* hexagonal SrO in P6$_3$/mmc, #194, +1% biaxial strain parallel to (11$\bar{2}$0): HSE06 hybrid DFT photon energy at which the absorption coefficient reaches 10 μm⁻¹ 5.214 eV, R at 589 nm 8.964 %, 589 nm refractive index 1.855, absorption index k at 589 nm 0.000, 193 nm refractive index 2.242, absorption index k at 193 nm 0.383 [measured: unstrained SrO (Fm-3m): refractive index 1.87 (average index)]
* tetragonal ordered MgSn$_{0.5}$Si$_{0.5}$As$_2$ in I$\bar{4}$, #82: mTASK photon energy at which the absorption coefficient reaches 10 μm⁻¹ 2.828 eV, R at 589 nm 24.17 %, 589 nm refractive index 2.934, absorption index k at 589 nm 0.000, 193 nm refractive index 2.088, absorption index k at 193 nm 2.110
* pyrite-type GeN$_2$ in Pa$\bar{3}$, #205, under uniaxial strain of -3% in the [111] direction: r2SCAN meta-GGA photon energy at which the absorption coefficient reaches 10 μm⁻¹ 4.191 eV, R at 589 nm 19.83 %, 589 nm refractive index 2.605, absorption index k at 589 nm 0.000, 193 nm refractive index 3.366, absorption index k at 193 nm 1.261
* monoclinic CuBSSe in Cc, #9: sX-LDA photon energy at which the absorption coefficient reaches 10 μm⁻¹ 3.583 eV, R at 589 nm 24.30 %, 589 nm refractive index 2.944, absorption index k at 589 nm 0.000, 193 nm refractive index 2.177, absorption index k at 193 nm 1.339
* fcc Ar in Fm-3m: HSE06+D3 photon energy at which the absorption coefficient reaches 10 μm⁻¹ 10.72 eV, R at 589 nm 1.731 %, 589 nm refractive index 1.303, absorption index k at 589 nm 0.000, 193 nm refractive index 1.347, absorption index k at 193 nm 0.000 [measured: refractive index 1.291 (solid, at 589 nm, 20 K)]
* orthorhombic perovskite YScO$_3$, under uniaxial strain of +0.5% in the [100] direction: HSE06 hybrid DFT photon energy at which the absorption coefficient reaches 10 μm⁻¹ 6.640 eV, R at 589 nm 11.22 %, 589 nm refractive index 2.007, absorption index k at 589 nm 0.000, 193 nm refractive index 2.694, absorption index k at 193 nm 0.032
* monoclinic Ca$_5$B$_3$O$_9$F in Cm, #8: HSE06 hybrid DFT photon energy at which the absorption coefficient reaches 10 μm⁻¹ 7.901 eV, R at 589 nm 5.890 %, 589 nm refractive index 1.641, absorption index k at 589 nm 0.000, 193 nm refractive index 1.852, absorption index k at 193 nm 0.001
* orthorhombic BeMg$_2$SeTe$_2$ in Imm2, #44, +2.4% biaxial strain parallel to (010): HSEsol photon energy at which the absorption coefficient reaches 10 μm⁻¹ 4.152 eV, R at 589 nm 17.91 %, 589 nm refractive index 2.467, absorption index k at 589 nm 0.000, 193 nm refractive index 2.142, absorption index k at 193 nm 2.439
* RaPtCl6 in R-3m, -0.75% biaxial strain in the (0001) plane: LAK photon energy at which the absorption coefficient reaches 10 μm⁻¹ 2.921 eV, R at 589 nm 15.36 %, 589 nm refractive index 2.289, absorption index k at 589 nm 0.002, 193 nm refractive index 1.366, absorption index k at 193 nm 0.554
* trigonal HgTe in P3$_2$21, #154, under uniaxial strain of -3.6% in the [0001] direction: HSE03 photon energy at which the absorption coefficient reaches 10 μm⁻¹ 2.106 eV, R at 589 nm 45.12 %, 589 nm refractive index 5.048, absorption index k at 589 nm 0.457, 193 nm refractive index 1.108, absorption index k at 193 nm 1.639 [measured: unstrained HgTe (F-43m): refractive index 3.7]
* chalcopyrite CuBSe$_2$, (100)-plane biaxial strain: +1%, cell clamped out of plane: DFT (PBEsol) photon energy at which the absorption coefficient reaches 10 μm⁻¹ 2.362 eV, R at 589 nm 35.87 %, 589 nm refractive index 3.983, absorption index k at 589 nm 0.110, 193 nm refractive index 2.501, absorption index k at 193 nm 2.153
* orthorhombic ordered KLi$_2$Sb$_{0.5}$As$_{0.5}$ in Pmm2, #25, +1.5% biaxial strain parallel to (001): r2SCAN meta-GGA photon energy at which the absorption coefficient reaches 10 μm⁻¹ 2.499 eV, R at 589 nm 24.66 %, 589 nm refractive index 2.966, absorption index k at 589 nm 0.131, 193 nm refractive index 0.889, absorption index k at 193 nm 1.486